DFT results

one-shot HSE06 on r2SCAN+rVV10 orbitals and geometries run on freestanding (111)-oriented monoclinic ZrO₂ (P21/c) thin film with a thickness of 6 cation layers, strontium doping in the second cation plane, 1 Sr in place of Zr plus 1 O vacancy per 49 Å², bare surfaces (remark: not checked against measurements; includes a lasting rearrangement of the host) finished: solution energy (taking up rock-salt SrO and giving off monoclinic ZrO2) = 0.007 eV per Sr